Calculated properties

When lead titanium tin oxide (PbTi2SnO6) (P4mm) (-1.5% equibiaxial strain in (110)) is calculated with DFT-r2SCAN, the atomic volume is 13.1 Å3/atom.
When MgIn2SiO6 (P-6m2) is calculated with DFT-PBE, the atomic volume is 11.8 Å3/atom.
When AlBN2 (P-3m1) (at 0.5 GPa) is calculated with SevenNet-0+D3(BJ) (machine-learned potential), the atomic volume is 11.2 Å3/atom.
We ran DFT-r2SCAN on intermetallic NiAuSn8 (C222) (-1% equibiaxial strain in (001)) and found that its atomic volume is 23.7 Å3/atom.